Crystal, System, Theory, Scissile In–C bond distance [Å], Bond order (Mayer) of the In–C bond broken on going from reactants to products, Scissile H–Cl bond distance [Å], Bond order (Mayer) of the H–Cl bond broken on going from reactants to products, d(In–Cl) for the bond formed by the reaction [Å], Indium-chlorine bond order from Mayer analysis for the bond that the reaction forms
product complex of the gas-phase protolysis InCp + HCl → InCl + CpH, spin singlet, ωB97X-D3(BJ), 3.15, 0.23, 5.23, 0.00, 2.43, 0.85